At the r2SCAN ΔSCF on r2SCAN+rVV10 geometries level, a surface O atom (bonded to H and 2 Zn; accepting an H bond from O; 0.3 Å above the adsorbate-free surface's top heavy atom) beside intact adsorbed SiH2Cl2 on hydroxylated wurtzite ZnO(0001), with 5.6 bridging OH per nm² (coverage 0.92 per nm²) (remark: its lab check passed, but had no case like this; the slab has an unscreened polarization field; at best metastable, as a reacted form is lower; a bond of the surface opens) shows a final-state relaxation term in BE(O 1s) − BE(substrate O 1s) of 1.10 eV.